Calculated properties

GGA-PBEsol gives the (1 0 0) surface of HgNaCsTe2 in I-4m2, No. 119 (slab thickness = 11.9 Å) an electron affinity χ of 3.55 eV. r²SCAN predicts that La2MnNiO6 in P21/c has a formation energy per atom of -2.85 eV/atom. r2SCAN+D3(BJ) predicts that Sn_Pd in Pd2HfTe6 in P-3m1, No. 164 (1/8 substitution) has a substitution energy E_sub of 0.49 eV. r²SCAN predicts that Sb_P in Be2PN3 in Cmc2_1, No. 36 (1/6 substitution) has a calculated max. energy gap near EF of 4.633 eV and a calculated E_gap (HOMO-LUMO) of 4.633 eV. r²SCAN gives the (001) surface of FeTeO3F in P21/c (6.2 Å film) (remark: not the ground state) a surface energy of 0.99 J m-2. HSE predicts that the (1 0 0) surface of La2NBi in P4/nmm, No. 129 (slab thickness = 4.8 Å) has an ionisation energy of 3.33 eV. HSE predicts that the (1 0 0) surface of PdEuGe3 in I4mm, No. 107 (slab thickness = 4.4 Å) has a net magnetic moment μ of 1.49 Bohr magnetons per atom. MACE-MPA-0 (machine-learned potential) predicts that the (1 0 0) surface of AlGaAsSb in Pmm2, No. 25 (slab thickness = 6.3 Å) has a surface energy of 0.51 J m-2.